Calculated properties

* 1L WSe2 covered by amorphous HfO2, W atom (bonded to 1 H at 1.88 Å and 5 Se at 2.49 to 2.53 Å; bonded to the added H; 3.1 Å into the monolayer WSe2 from the other interface) at a Se vacancy with added 2 H (charge -1; spin moment 1 μB; 2.0 Å into the monolayer WSe2 from the interface) in a stack: r2SCAN ΔSCF on HSE06+D3(BJ) geometries (remark: atoms' shifts narrowly missed their lab check; one small model of the interface; the mean of any spin-split line) XPS binding-energy shift of W 4f from the same atom's defect-free value -0.60 eV